DFT results

r2SCAN ΔSCF on r2SCAN+rVV10 geometries predicts that a Cl atom (in Cl3MoO; bonded to Mo, and to Ir of the surface; Cl-Mo 2.51 Å, Cl-surface Ir 2.40 Å) of reacted MoOCl4 (split into Cl3MoO (on Ir) and Cl (on Ir)) on clean Ir(111) surface (coverage 0.98 × 10¹⁴ cm⁻²) (remark: not checked against measurements; other products may be lower) has a core-level Cl 2p3/2 binding-energy shift (relative to Cl bonded to Mo in gaseous MoOCl4, after adding the adsorbate-free surface's work function) of -2.04 eV, an initial-state part of the Cl 2p3/2 shift (relative to Cl bonded to Mo in gaseous MoOCl4, after adding the adsorbate-free surface's work function) of 0.34 eV and a final-state (screening) part of the Cl 2p3/2 shift (relative to Cl bonded to Mo in gaseous MoOCl4, after adding the adsorbate-free surface's work function) of -2.38 eV. ωB97M-V/SMD//B3LYP-D4 predicts that OH⁻-induced splitting of the B–O bond in the borosilicate glass model BF2-OSi(OH)3 under aqueous conditions (associative attack at 1 molar etchant, with 3 more water molecules included explicitly) (remark: this method missed its lab check) has an electronic energy of the reactant complex relative to the separated reactants of -99.3 kJ/mol, an electronic energy of the intermediate relative to the separated reactants (adduct) of -203.0 kJ/mol and an electronic energy of the product complex relative to the separated reactants of -196.4 kJ/mol. r2SCAN+rVV10 gives a surface Ni atom (bonded to 6 Al and 4 Ni, and to I of the adsorbate; 0.1 Å below the adsorbate-free surface's top heavy atom; one of 2 alike) beside intact adsorbed TiI4 on clean NiAl(110) slab (coverage 1.08 × 10¹⁴ cm⁻²) (remark: at best metastable, as a reacted form is lower) a shortest bond length Ni-Al of 2.46 Å, a longest bond length Ni-Al of 2.53 Å, a shortest bond length Ni-Ni of 2.83 Å, a longest bond length Ni-Ni of 2.89 Å and a bond length Ni-I (to the adsorbate) of 2.74 Å. B3LYP-D4/C-PCM gives the first transition state in the aqueous cleavage of the Si-O bond of Si(NH2)(OH)2-OSiH3 (a cluster model of silicon oxynitride) by F⁻ (3 further explicit waters, etchant at 1 mol/L, associative path; at this point: Si-F forms) a Si-O distance (bond to the leaving group) of 1.667 Å, a magnitude of the imaginary frequency of 140 cm-1, a Si-F distance (forming bond) of 2.286 Å and an angle between the forming bond and the bond to the leaving group of 178 degrees.